First-principles data

GaHgInTe4 [I-4, no. 82], +0.75% biaxial strain in the (001) plane by r²SCAN → directional harmonic mean hole mass ⟨1/mh*⟩⁻¹ 0.218 m_0, strain energy per atom 0.356 meV/atom, average of the two in-plane principal stresses (tension taken as positive) 0.215 GPa
ScAlN2 [Cm], +3% uniaxial strain along [001] by r²SCAN (remark: doubtful) → directional harmonic mean hole mass ⟨1/mh*⟩⁻¹ 2.651 m_0
TlGeI3 [P21/m] by GGA-PBE → directional harmonic mean hole mass ⟨1/mh*⟩⁻¹ 1.042 m_0
AgCl2Cu [P-4m2, no. 115] by PBE+D3 (remark: doubtful: it relaxed to a cell whose proportions differ from the given one's by over 8%) → directional harmonic mean hole mass ⟨1/mh*⟩⁻¹ 2.253 m_0
GeSiO4 [Cmmm] by PBEsol+U → directional harmonic mean hole mass ⟨1/mh*⟩⁻¹ 1.256 m_0
ordered PbHf0.5Zr0.5O3 [P4/mmm, no. 123] by LDA (remark: doubtful) → directional harmonic mean hole mass ⟨1/mh*⟩⁻¹ 1.624 m_0
Cd3MgS6Zn2 [P3m1, no. 156], +2% biaxial strain in the (0001) plane, other dimensions held by GGA-PBE → directional harmonic mean hole mass ⟨1/mh*⟩⁻¹ 0.424 m_0, strain energy per atom 6.597 meV/atom, average of the two in-plane principal stresses (tension taken as positive) 2.402 GPa
InO3Sc [R3c, no. 161] by SCAN → directional harmonic mean hole mass ⟨1/mh*⟩⁻¹ 1.931 m_0
HfO9Pb3Zr2 [P3m1, no. 156], +3% biaxial strain in the (0001) plane, other dimensions held by GGA-PBEsol (remark: doubtful) → directional harmonic mean hole mass ⟨1/mh*⟩⁻¹ 1.017 m_0
AlAs2In2P [Imm2, no. 44], +1.5% shear strain between [010] and [001] by optB86b-vdW → directional harmonic mean hole mass ⟨1/mh*⟩⁻¹ 0.109 m_0
ordered Ge0.25Si0.75O2 [C2/m, no. 12], +2% uniaxial strain along [001], other dimensions held by GGA-PBE → directional harmonic mean hole mass ⟨1/mh*⟩⁻¹ 1.329 m_0
alpha-germanium monotelluride by mBJ → directional harmonic mean hole mass ⟨1/mh*⟩⁻¹ 0.178 m_0; vs experimental value: hole mass = 0.3 m_e (2e+20 carriers per cm³, density-of-states)